DFT results

Calculations on tetragonal Ti<sub>3</sub>Ru (P4/mmm, tetragonal) with HSE06 yield a density of states within about 0.2 eV of the Fermi level of 0.835 states/eV per atom and a mean Fermi velocity of 3.477 10⁵ m/s.
Calculations on orthorhombic Ni<sub>3</sub>S (Cmcm, orthorhombic) (+4.5% equibiaxial strain in (001), other strain components zero) with PBEsol yield a density of states within about 0.2 eV of the Fermi level of 1.239 states/eV per atom, an energy relative to the unstrained cell of 62.39 meV/atom and a mean in-plane stress, positive in tension of 17.30 GPa.